Computed values

r2SCAN meta-GGA gives the (010) surface of MgGa2GeN4 [Pmn21] a γ_surf of 1.82 J/m2.
r2SCAN meta-GGA gives the (100) surface of HfMo2O8 [P213] an ionization potential (IP) of 8.36 eV.
r²SCAN+rVV10 predicts that Th2Ba2LiONF8 [I-4m2, no. 119] has a ΔEf of -3.97 eV per atom.
r2SCAN meta-GGA predicts that CoZr3CsP2Se2 [P3m1, no. 156] has a ΔEf of -1.42 eV per atom.
r2SCAN meta-GGA predicts that Hf3Zn8Mg24Li4O40 [P1, no. 1] has a volume of 9.6 Å³/atom.
r2SCAN meta-GGA predicts that Ga2Ti3N2(10-13) surface [P-3m1, no. 164] has a γ_surf of 1.38 J/m2.
BEEF-vdW, on RPBE's structures predicts that nickel monoboride(1 1 1) surface [Cmcm, no. 63] (slab: large) has an energy of adsorption Ead of hydrogen at the BEEF-vdW level of -0.31 eV, an energy of adsorption Ead of chlorine at the BEEF-vdW level of -0.91 eV and a ΔE_H* − ΔE_Cl* from BEEF-vdW of 0.61 eV.
r2SCAN meta-GGA gives LiPN2 [I-42d, no. 122] a ΔEf of -0.96 eV per atom.
r2SCAN meta-GGA gives Ga4Hg2Y3Ge2 [P-3m1, no. 164] a total magnetic moment per atom of 0.00 μB per atom.
r2SCAN meta-GGA gives Bi3YO6 [R-3, no. 148] a mass per unit volume of 7.79 g/cm³, an energy relative to competing phases of 88 meV/atom and an atomisation energy per atom of 4.66 eV per atom.
r2SCAN meta-GGA gives the (01-14) surface of Pd3IrTe4 [P-3m1] a γ_surf of 0.42 J/m2.
DFT (PBEsol) gives rock-salt scandium monoxide a ΔEf of -3.05 eV per atom.
r²SCAN+rVV10 predicts that PtLi2Na4As4 [P4/mnc, no. 128] has a total magnetic moment per atom of 0.00 μB per atom.
r2SCAN meta-GGA gives RuTiCl7 [Pnn2, no. 34] (remark: the magnetic order is undecided) a largest atomic magnetic moment of 0.95 Bohr magnetons, a μ0M of 0.05 T and a min(E_non-FM) − EFM of 0.0 meV per magnetic atom.
r²SCAN+rVV10 gives ZrCr2Te4 [C2/m, no. 12] a particle elongation (Gibbs–Wulff construction) of 1.01, a flatness of the Wulff polyhedron of 1.71, a percentage of total facet area from the dominant form in the equilibrium morphology of 45 %, an average surface energy of the equilibrium crystal shape of 0.55 J/m2, a formation energy of a 5 nm nanoparticle of -0.519 eV per atom and a Wulff crystal sphericity of 0.85.
r²SCAN, from the Fermi surface predicts that Co2TiSi [Fm-3m] has a mean intraband plasma frequency of 2.99 eV.
r2SCAN meta-GGA predicts that the (10-11) surface of La2NS [P63/mmc] has a work function φ of 2.75 eV.
r2SCAN meta-GGA gives the (311) surface of ZnAl2S4 [Fd-3m] a γ_surf of 0.69 J/m2.
r²SCAN+rVV10 predicts that Al2MgGeAs4(1 1 0) surface [Pmn21, no. 31] has a γ_surf of 0.80 J/m2.
r²SCAN+rVV10 predicts that SnIn26MoP26(1 1 0) surface [F-43m, no. 216] has an ionization potential (IP) of 5.16 eV.
r²SCAN+rVV10 predicts that La2Ba2O5 [P-3m1, no. 164] has a volume of 19.4 Å³/atom.
vdW-DF-cx predicts that IrSrBa [P21/m, no. 11] has a ΔEf of -0.14 eV per atom.
PBEsol-1/2 gives GaBiO4 [Cmmm, no. 65] a difference between the minimum direct gap and the fundamental gap in PBEsol-1/2 of 0.00 eV.
HSE06 hybrid DFT predicts that Zn2SnO4 [P4122] has a calculated band gap Eg of 3.28 eV.